crystal  case  method  result
Suzuki phase Na6MnCl8  -  r2SCAN  calculated maximum gap around the Fermi energy 3.699 eV; calculated electronic gap between occupied and empty levels 3.699 eV
MoSSe  sheet  PBE  cell parameter a 3.250 angstrom; b lattice parameter 5.622 angstrom; distance between the outermost atomic planes 3.374 angstrom